aluminum nitride (AlN), Li-Be pair (Li_Al–Be_Al), charge -1, spin 1, about C1 symmetry, nucleus: Al with 4 N at 1.85 to 1.92 Å, 3.09 Å from the atom with the most spin
functional: PBEsol on HSE06 geometries
remark: the isotropic part lacks core polarization
isotropic ²⁷Al hyperfine coupling a: -9.17 MHz
axial ²⁷Al hyperfine coupling b (A∥ = a + 2b): 0.38 MHz

corundum (alumina), Mg-Mg pair (Mg_Al–Mg_Al), charge 0, spin 1, about Ci symmetry, nucleus: Al with 6 O at 1.83 to 2.01 Å, 1.84 Å from the atom with the most spin, mean of 2 alike
functional: HSE06 hybrid DFT
remark: the isotropic part lacks core polarization
isotropic ²⁷Al hyperfine coupling a: -12.1 MHz
axial ²⁷Al hyperfine coupling b (A∥ = a + 2b): 0.59 MHz